Simulation summary

Compound, Symmetry, Case, Method, Result
trigonal La3MgAl2, P-3m1, -, r²SCAN, average net Bader charge per La atom 0.99 e; average net Bader charge per Mg atom 0.11 e; average net Bader charge per Al atom -1.54 e
orthorhombic Cs3KS4, Immm, -, r2SCAN+rVV10, 5p orbital population per Cs atom (occupied states) 6.0; normalized first moment of the occupied Cs 5p projected density of states about the VBM -8.50 eV; 3p orbital population per K atom (occupied states) 6.0; normalized first moment of the occupied K 3p projected density of states about the VBM -14.33 eV; 3p orbital population per S atom (occupied states) 4.9; normalized first moment of the occupied S 3p projected density of states about the VBM -2.09 eV
hexagonal BaAu2Zn3, P6/mmm, -, r²SCAN, mean Ba Bader volume 26.1 Å^3; mean Au Bader volume 24.0 Å^3; mean Zn Bader volume 17.0 Å^3
rhombohedral Mn2RhN, R-3m, -, r²SCAN, density of electronic states at εF 0.51 per eV per atom
monoclinic La2CoCuZn, P21/m, -, r²SCAN, density 7.14 g cm⁻³
Na3US4, P2/c, -, r²SCAN, E_form -1.60 eV atom⁻¹
orthorhombic Ca3IrAg, Fmmm, -, r²SCAN, density of electronic states at εF 0.43 per eV per atom
tetragonal PdCrSbO6, P42nm, 121Sb Mössbauer spectrum, r²SCAN, δ(Sb) relative to InSb 7.77 mm/s; Sb Mössbauer quadrupole coupling constant e²qQ 2.46 mm/s; Sb-site Vzz -5.62 ×10²¹ V/m²; (Vxx − Vyy)/Vzz at the Sb site 0.86
orthorhombic LaNi2PtB, Imma, -, r²SCAN, density of electronic states at εF 0.51 per eV per atom
PbCl2-type ThS2, Pnma, -, r2SCAN shifted to the HSE06 gap, n∞ 2.84; electronic part of the relative permittivity (εel) 8.06; refractive index at a wavelength of 589 nm 3.07; birefringence in the long-wavelength limit 0.020; optical anisotropy Δn (589 nm) 0.047; optical absorption edge at 1 μm⁻¹ (direct transitions only) 2.71 eV
K2Y2NpO6, C2/m, -, r²SCAN, E_form -3.15 eV atom⁻¹
tetragonal Sc2MgZn, P4/mmm, -, r²SCAN, density of electronic states at εF 0.99 per eV per atom
triclinic Sn2(SO4)3, P-1, -, r²SCAN, elastic constant C11 88.0 GPa; elastic constant C12 21.5 GPa; elastic constant C13 8.6 GPa; elastic constant C22 49.1 GPa; elastic constant C23 13.9 GPa; elastic constant C33 75.9 GPa
Rb2SiH2F4, C2/m, -, r²SCAN, electron effective mass 1.20 m_0
monoclinic RbLiPuO3, P21/m, -, r2SCAN+U, abs(m_spin) on Pu (SOC) 3.34 μB; total spin magnetic moment with spin-orbit coupling 3.85 μB per formula unit
orthorhombic EuLuAgTe3, Cmcm, -, r2SCAN+rVV10, distance between the nearest silver and tellurium atoms 2.75 Å; distance between the nearest lutetium and tellurium atoms 3.05 Å; distance between the nearest europium and tellurium atoms 3.28 Å
hexagonal Hf4SbAs2P, P-6m2, -, r²SCAN, total DOS at the Fermi energy calculated with SOC 0.23 per eV per atom
AgCuSn2Se4, Fmm2, -, r2SCAN+rVV10, average net Bader charge per Ag atom 0.34 e; average net Bader charge per Cu atom 0.44 e; average net Bader charge per Sn atom 1.03 e; average net Bader charge per Se atom -0.71 e
monoclinic Ag2SeS, Cm, -, r²SCAN, CIELAB lightness 83; a* value -5; yellowness (b*) 8; metric chroma C*ab 9
cubic La6ScSe8, Fm-3m, -, r2SCAN+rVV10, bare conduction-electron plasma energy Ep 3.22 eV; energy of the lowest-lying plasmon 1.63 eV; width Δ(ħω) of the transparency band above the plasmon 0.00 eV; percentage of solar radiation absorbed by an opaque slab 59 %; VLT (10 nm film) 75 %; mean interband ε″ (800–2500 nm) 5.0
Ag5AuTe4, C2/m, -, r2SCAN+rVV10, ρλ along the worst axis 269 ×10⁻¹⁶ Ω m²
trigonal BiGaV2O8, P-3m1, -, r²SCAN, elastic constant C11 175 GPa; elastic constant C12 96.3 GPa; elastic constant C13 76.9 GPa; elastic constant C33 181 GPa; elastic constant C44 24.7 GPa; elastic constant C14 6.7 GPa
La3YSe4, Cmmm, -, r2SCAN+rVV10, Drude plasma frequency 5.10 eV; RMS Fermi velocity 6.62 ×10⁵ m/s; bulk resistivity × electron mean free path 13.5 ×10⁻¹⁶ Ω m²; minimum plasma frequency 5.05 eV; maximum plasma energy ħω_p 5.13 eV; electrical resistivity times electron mean free path (ρ·λ) for transport along the best axis 13.3 ×10⁻¹⁶ Ω m²
Fr2FeS2, Ibam, -, r2SCAN + spin-orbit coupling, Fe orbital moment for magnetization along the b axis 0.055 μB; iron orbital moment m_orb for S ∥ a 0.055 μB
trigonal BaMg2N2, P-3m1, -, r²SCAN, formation energy relative to the convex hull 79 meV atom⁻¹; cohesive energy (E_coh) 3.75 eV atom⁻¹; density 4.52 g cm⁻³
tetragonal NbRh5Ga4, P4/mmm, -, r²SCAN, shear modulus μ 95.7 GPa; Young's modulus 251 GPa; Poisson's ratio σ 0.31; density 10.6 g cm⁻³; K 220 GPa; universal anisotropic index 0.05
tetragonal FrRbTl2Cl8, I-4, -, r2SCAN + spin-orbit coupling, valence-band spin splitting 20 meV; valence-band spin-splitting constant 0.07 eV Å; conduction-band spin splitting 0.00 meV
rhombohedral CaY3Cu4, R-3m, -, r²SCAN, ρλ along the worst axis 13.8 ×10⁻¹⁶ Ω m²
orthorhombic CaPd3Al5, Cmcm, -, r²SCAN, Ca-site Vzz 1.21 ×10²¹ V/m²; (Vxx − Vyy)/Vzz at the Ca site 0.32; magnitude of the Ca quadrupole coupling constant 1.19 MHz; highest NQR transition frequency for Ca 0.253 MHz
Y2MgIr4Ga3, P-4m2, -, r²SCAN, average volume per atom 18.2 Å3/atom
tetragonal CsRbSr2Bi2, P4mm, -, r2SCAN+rVV10, 5p orbital population per Cs atom (occupied states) 6.0; normalized first moment of the occupied Cs 5p projected density of states about the VBM -9.28 eV; 4p orbital population per Rb atom (occupied states) 6.0; normalized first moment of the occupied Rb 4p projected density of states about the VBM -12.08 eV; 6s orbital population per Bi atom (occupied states) 1.8; normalized first moment of the occupied Bi 6s projected density of states about the VBM -9.14 eV
cubic Eu3CdO, Pm-3m, -, r2SCAN+rVV10, partial DOS of Eu 5d states at EF per eV and Eu atom 0.75; partial DOS of Eu 4f states at EF per eV and Eu atom 1.06; partial DOS of Cd 4d states at EF per eV and Cd atom 0.011; partial DOS of O 2p states at EF per eV and O atom 0.042